Crystal & Space group & System & Theory & Result \\
\hline
monoclinic Mg₄SSeTe₂ & Pm, #6 & 0.5 GPa & GGA-PBE & a 7.063 Å; b-axis lattice constant 4.351 Å; unit cell dimension c 7.542 Å; density 3.320 g/cm^3; ⟨dNN⟩ 2.578 Å; average Mg-site bond length (4 nearest neighbors) 2.667 Å \\
rhombohedral LiNbS₃ & R-3, #148 & [1-100] axis strained uniaxially by -0.75% & GGA-PBEsol & a 6.113 Å; unit cell dimension c 17.37 Å; density 3.458 g/cm^3; ⟨dNN⟩ 2.366 Å; d_min(S–first shell) 2.331 Å; maximum first-shell S–neighbour separation r_max 2.590 Å \\